substitutional Mn on Al sites at the Σ3 (111)[1-10] STGB in CsCl-structured RuAl, 1.62 solute atoms/nm²
functional: r2SCAN + Landauer transport
remark: this method missed its lab check on pure metals' clean boundaries; the solute hardly binds there; the solute's site lies off the boundary plane; what a magnetic solute adds depends strongly on the functional; may not be converged
excess specific resistance relative to the clean boundary: 0.12 fΩ m²
areal resistance: 1.63 fΩ m²
mean reflection coefficient for electrons: 69.3 %
ballistic Landauer conductance per unit area: 0.4262 ×10¹⁵ S/m²

S solute at the Σ9 (221)[1-10] STGB in fcc Ir, taking the place of iridium atoms, 1.13 solute atoms per square nanometre
functional: PBEsol with spin–orbit coupling + Landauer transport
remark: the same calculation in r2SCAN missed its lab check on pure metals' clean boundaries; may not be converged
excess specific resistance relative to the clean boundary: 0.036 fΩ m²
areal resistance: 0.708 fΩ m²
mean reflection coefficient for electrons: 57.0 %
ballistic Landauer conductance per unit area: 0.8053 ×10¹⁵ S/m²

Al at the Σ3 (110) twist grain boundary in bcc Mo, substituting for Mo, 2.37 solute atoms per nm²
functional: LAK + Landauer transport
remark: the same calculation in r2SCAN missed its lab check on pure metals' clean boundaries; the solute hardly binds there; the solute's site lies off the boundary plane; may not be converged
excess specific resistance relative to the clean boundary: 0.217 fΩ m²
areal resistance: 1.01 fΩ m²
mean reflection coefficient for electrons: 52.9 %
ballistic Landauer conductance per unit area: 0.5241 ×10¹⁵ S/m²

B at the Σ7 (21-30)[0001] symmetric tilt grain boundary in hcp Ru, interstitial impurity, 1.64 impurity atoms per nm²
functional: LAK + Landauer transport
remark: the same calculation in r2SCAN missed its lab check on pure metals' clean boundaries; may not be converged
excess specific resistance relative to the clean boundary: 0.044 fΩ m²
areal resistance: 0.622 fΩ m²
mean reflection coefficient for electrons: 47.8 %
ballistic Landauer conductance per unit area: 0.7677 ×10¹⁵ S/m²

Cl at the Σ5 (210)[001] symmetric tilt grain boundary in fcc Cu, substituting for Cu, 3.5 solute atoms per nm²
functional: r2SCAN + Landauer transport
remark: this method missed its lab check on pure metals' clean boundaries; the solute changed the boundary's structure; may not be converged
excess specific resistance relative to the clean boundary: 0.636 fΩ m²
areal resistance: 0.778 fΩ m²
mean reflection coefficient for electrons: 47.4 %
ballistic Landauer conductance per unit area: 0.6095 ×10¹⁵ S/m²

titanium at a Σ5 coincidence-site-lattice symmetric tilt boundary in fcc Rh, (310) plane and [001] tilt axis, taking the place of rhodium atoms, 4.38 solute atoms per square nanometre
functional: LAK + Landauer transport
remark: the same calculation in r2SCAN missed its lab check on pure metals' clean boundaries; may not be converged
excess specific resistance relative to the clean boundary: 0.146 fΩ m²
areal resistance: 0.649 fΩ m²
mean reflection coefficient for electrons: 60.7 %
ballistic Landauer conductance per unit area: 0.9359 ×10¹⁵ S/m²

substitutional Cl on Ni sites at the Σ3 (112)[1-10] STGB in CsCl-structured NiAl, 1.24 solute atoms/nm²
functional: PBEsol + Landauer transport
remark: the same calculation in r2SCAN missed its lab check on pure metals' clean boundaries
excess specific resistance relative to the clean boundary: 0.195 fΩ m²
areal resistance: 0.475 fΩ m²
mean reflection coefficient for electrons: 33.3 %
ballistic Landauer conductance per unit area: 0.7008 ×10¹⁵ S/m²

interstitial C at the Σ3 (112)[1-10] symmetric tilt grain boundary in L12 Al3Sc, 1.22 solute atoms/nm²
functional: LAK + Landauer transport
remark: the same calculation in r2SCAN missed its lab check on pure metals' clean boundaries; may not be converged
excess specific resistance relative to the clean boundary: 0.12 fΩ m²
areal resistance: 1.89 fΩ m²
mean reflection coefficient for electrons: 51.5 %
ballistic Landauer conductance per unit area: 0.2719 ×10¹⁵ S/m²